First-principles data

With DFT-PBE, we obtain for ZrMo2O8 [C2/c] (+1.5% biaxial strain in the (010) plane) a mean electron mass of 1.56 m_e. Calculations on monoclinic Ti2ZrHfO8 [#6] (under uniaxial strain of -1% in the [001] direction) with RPBE yield a mean electron mass of 1.00 m_e.